3 Ta atoms clustered on an α-cristobalite SiO2(101) surface having 4.9 single surface hydroxyls (one OH per Si) per nm², most stable three-dimensional or standing geometry / r2SCAN+rVV10 (remark: the heaped form may be barely stable, or a saddle) / shortest Ta-Ta distance in the cluster: 2.43 Å / d_min to surface O: 2.13 Å / qB(cluster): 0.85 e / Hirshfeld-partitioned net spin moment on the supported cluster: 1.0 μ_B / adhesion energy relative to the free cluster frozen in its supported geometry (positive = bound): 2.07 eV
adsorbed tantalum cluster of 5 atoms on clean TiN(100), most stable three-dimensional or standing geometry / r2SCAN+rVV10 / shortest Ta-Ta distance in the cluster: 2.59 Å / d_min to surface N: 2.03 Å / qB(cluster): 0.86 e / Hirshfeld-partitioned net spin moment on the supported cluster: 1.5 μ_B / adhesion energy relative to the free cluster frozen in its supported geometry (positive = bound): 11.02 eV
Ta_2 cluster on bare TaN(100) with a distorted cubic structure of the substrate, lowest-energy 2D structure, lying flat / PBEsol (remark: a soft, vacancy-free slab, unlike the real crystal) / shortest Ta-Ta distance in the cluster: 2.50 Å / d_min to surface N: 1.98 Å / qB(cluster): 0.56 e / Hirshfeld-partitioned net spin moment on the supported cluster: 0.0 μ_B / adhesion energy relative to the free cluster frozen in its supported geometry (positive = bound): 9.04 eV
cluster of 4 Ta atoms on W(110), most stable three-dimensional or standing geometry / r2SCAN+rVV10 / shortest Ta-Ta distance in the cluster: 2.56 Å / d_min to surface W: 2.59 Å / qB(cluster): 1.02 e / Hirshfeld-partitioned net spin moment on the supported cluster: 1.3 μ_B / adhesion energy relative to the free cluster frozen in its supported geometry (positive = bound): 14.61 eV
a 3-atom Ta cluster on monolayer 1T-HfS2, lowest flat-lying form / r2SCAN+rVV10 / shortest Ta-Ta distance in the cluster: 2.59 Å / d_min to surface S: 2.42 Å / qB(cluster): 2.26 e / Hirshfeld-partitioned net spin moment on the supported cluster: 0.7 μ_B / adhesion energy relative to the free cluster frozen in its supported geometry (positive = bound): 7.40 eV